CHNH* → HCN* + H* on Ru(10-15)
functional: RPBE//rev-vdW-DF2
activation energy from the adsorbed reactant: 1.10 eV

dissociation of adsorbed H2 into 2 H adatoms on Mo(110) with CO preadsorbed at 7.1 nm⁻², 1.12 nm² cell
functional: r²SCAN+rVV10//rev-vdW-DF2
remark: the same calculation in rev-vdW-DF2 missed its lab check on clean surfaces' barriers
activation energy from the adsorbed reactant: 0.15 eV
reverse barrier referenced to the products adsorbed separately: 1.12 eV
ETS relative to the gas-phase reactant: -0.18 eV
change in apparent activation energy relative to the clean surface, both measured from the gas phase: 0.27 eV